Q: What does DFT-PBEsol give for Ce$_{2}$BiO$_{2}$ (I4/mmm, #139) (+3% (100) biaxial strain)?
A: The net spin moment is 0.24 μB per atom.

Task: estimate the DFT (LDA) result for omega-titanium.
Answer: DOS within ~0.2 eV of E$_{F}$ 0.984 states/eV per atom and mean Fermi speed 2.321 10⁵ m/s

Q: What does DFT-r2SCAN give for Pb$_{5}$C$_{4}$Ge (R3m, #160) (at 2 GPa)?
A: The DOS within ~0.2 eV of E$_{F}$ is 0.180 states/eV per atom.

Task: estimate the r2SCAN+rVV10 result for Nb$_{2}$W$_{2}$Mo$_{3}$ (R3m, #160) (at 5 GPa).
Answer: DOS within ~0.2 eV of E$_{F}$ 0.747 states/eV per atom

Task: estimate the DFT (LDA) result for NiZnSn$_{2}$ (P$\bar{3}$m1, #164) (at 2.5 GPa).
Answer: cell volume per atom 17.7 Å^3/atom

Q: What does DFT-PBEsol give for MoTi3CN3 (Amm2, No. 38) (biaxial ε_∥ = -2%, (001) plane)?
A: The cell volume per atom is 9.3 Å^3/atom.

Q: What does DFT-PBEsol give for hexagonal gallium phosphide?
A: The Debye temperature derived from elastic moduli is 431.6 K.
When GaP (zincblende, F-43m) is measured, the Debye temperature is 460 K (0 K).

Q: What does DFT-PBE give for Ru$_{2}$NiGe$_{2}$Si (P3m1, #156) (at 9 GPa)?
A: The computed band gap is 0.00 eV.

Task: estimate the PET-MAD-S 1.6 (machine-learned potential) result for a 2D form of AlTaS$_{2}$Se$_{2}$.
Answer: formation energy per atom -0.97 eV per atom

Task: estimate the rev-vdW-DF2 result for 1T-palladium ditelluride.
Answer: formation energy per atom -0.33 eV per atom
When PdTe2 (P-3m1) is measured, the formation enthalpy is -75.75 kJ/mol (298.15 K, solution calorimetry).

Task: estimate the PET-OMat-S (machine-learned potential) result for Ge$_{3}$S$_{2}$Se (Immm, #71).
Answer: formation energy per atom -0.20 eV per atom

Q: What does DFT-PBE give for Ga$_{3}$BAs$_{4}$ (R3m, #160) (fixed In$_{3}$BAs$_{4}$ cell) (remark: doubtful)?
A: The DOS within ~0.2 eV of E$_{F}$ is 0.028 states/eV per atom.